Simulation summary

r2SCAN gives a (11-20)-oriented surface of Mg₂SeTe (#156) (film thickness 8.8 Å) a theoretical band gap of 3.17 eV.
PBEsol predicts that CuAl₂Se₄ (#121) has a density of states within about 0.4 eV of the Fermi level of 0.472 states/eV per atom.
r2SCAN gives La₂ZnCrO₆ (#148) a volume of 11.9 Å³/atom.
PBEsol gives IrPt₄Ni₇ (#164) an energy of formation of 0.00 eV/atom.
vdW-DF-C09 predicts that P replacing Se (P_Se) in PdSiS₂Se (#12) (on 1 of 6 sublattice sites) has a theoretical gap between filled and empty levels of 0.305 eV.
SevenNet-0 (machine-learned potential) gives Sr3Nb2O8 (R-3m) an elastic constant C11 of 101.1 GPa, an elastic constant C12 of 46.85 GPa, an elastic constant C13 of 68.73 GPa, an elastic constant C33 of 190.9 GPa, an elastic constant C44 of -9.73 GPa and a highest zone-centre vibration of the computed cell of 850.1 cm⁻¹.
r2SCAN+rVV10 predicts that a sheet of PtNb2Te6 (C2/m) (2 layers) has a cleavage energy of 0.40 J/m2.
r2SCAN gives a neutral Al-on-Y antisite (4-fold site) in Y3Al2 (P4/mbm) (30-atom cell, Al-rich) a defect formation energy of -0.76 eV.
r2SCAN predicts that Sc replacing Ge (Sc_Ge) in Ni₂Ge (#194) (on 1 of 12 sublattice sites) has a lattice constant a of 4.004 Å, a lattice constant c of 5.038 Å, a mean distance from the doped site to its 11 nearest neighbours of 2.595 Å and a change in volume per atom of 1.300 %.
LDA gives a (100)-oriented surface of ZrAu₂ (#139) (film thickness 7.1 Å) a work function of 3.80 eV.
HSEsol gives a (110)-oriented surface of In₂AsSb (#26) (film thickness 7.7 Å) an ionization energy of 5.16 eV.
optB88-vdW predicts that a (100)-oriented surface of SrPd₂Ge₂ (#139) (film thickness 4.4 Å) (remark: doubtful: it includes the strain energy of another functional's geometry) has a surface energy of 0.98 J/m2.